| formula | symmetry | case | theory | distance from the B atom to its nearest neighbour, O (charge -1) [Å] | displacement of the B atom from the lattice site (charge -1) [Å] | distance from the B atom to its nearest neighbour, Zr (charge -3) [Å] | displacement of the B atom from the lattice site (charge -3) [Å] |
|---|---|---|---|---|---|---|---|
| ordered Hf0.5Zr0.5O2 | P-1, no. 2 | B_{O}, ordered alloy, Wyckoff position 2i with 1 Hf, 2 Zr and 1 O neighbors at an average distance of 2.20 Å | DFT-HSE06 | 1.54 | 1.18 | 2.15 | 0.90 |